First-principles data

Formula; Space group; System; Method; Remark; Density-of-states mass of the electrons in HSE06 [mₑ]
wurtzite-derived ZnSiN2; -; -; HSE06 with spin-orbit coupling where it matters, at 300 K; -; 0.35
Ca2 In2 O5; Ima2, No. 46; -; HSE06 with spin-orbit coupling where it matters, at 300 K; -; 0.36
O6 Sn1 Ti2; P-31m, No. 162; -; HSE06 with spin-orbit coupling where it matters, at 300 K; -; 1.29
pseudowollastonite-type SrSiO3; -; -; HSE06 with spin-orbit coupling where it matters, at 300 K; -; 0.46
La4Ga2O9 cuspidine; -; -; HSE06 with spin-orbit coupling where it matters, at 300 K; -; 0.52
Al1 O6 Y3; Cmc21, No. 36; -; HSE06 with spin-orbit coupling where it matters, at 300 K; -; 0.56
Ga1 O9 V3; P21/m, No. 11; -; HSE06 with spin-orbit coupling where it matters, at 300 K; -; 2.02
Ba1 O6 Ta2; Pbam, No. 55; -; HSE06 with spin-orbit coupling where it matters, at 300 K; -; 2.12
Ga1 O9 Ta3; Pmma, No. 51; -; HSE06 with spin-orbit coupling where it matters, at 300 K; -; 1.30
Ba1 Ge1 Mg3 N4; Cm, No. 8; -; HSE06 with spin-orbit coupling where it matters, at 300 K; -; 0.52
Ca3 Ga4 O9; P-1, No. 2; carriers: electrons; HSE06 with spin-orbit coupling where it matters, at 300 K; -; 0.40
β-InSe; P63/mmc, No. 194; carriers: electrons; HSE06 with spin-orbit coupling where it matters, at 300 K; -; 0.13
diopside (CaMgSi2O6); C2/c; -; HSE06 with spin-orbit coupling where it matters, at 300 K; -; 0.44
Ti4Sb2O11; C2/c; -; HSE06 with spin-orbit coupling where it matters, at 300 K; -; 2.58
Hf3GeO8; I-42m; -; HSE06 with spin-orbit coupling where it matters, at 300 K; -; 3.61
N3 V1 Zn2; Cmc21, No. 36; -; HSE06 with spin-orbit coupling where it matters, at 300 K; -; 0.81
Mg2GeSiN4; Pmn21; -; HSE06 with spin-orbit coupling where it matters, at 300 K; -; 0.32
LaSb3O9; Cmcm; -; HSE06 with spin-orbit coupling where it matters, at 300 K; -; 0.36
Ga1 O6 Sb3; Cmc21, No. 36; -; HSE06 with spin-orbit coupling where it matters, at 300 K; -; 1.42
scheelite-type DyNbO4; -; -; HSE06 with spin-orbit coupling where it matters, at 300 K; without spin-orbit coupling; 8.99
Al1 B1 Mg1 O4; Pnma, No. 62; -; HSE06 with spin-orbit coupling where it matters, at 300 K; -; 0.47
HfGeO4; I41/a; -; HSE06 with spin-orbit coupling where it matters, at 300 K; -; 2.38
Mo2 O6 Ta1; P42/mnm, No. 136; -; HSE06 with spin-orbit coupling where it matters, at 300 K; without spin-orbit coupling; 0.98
Mg1 O2 Zn1; Pna21, No. 33; -; HSE06 with spin-orbit coupling where it matters, at 300 K; -; 0.33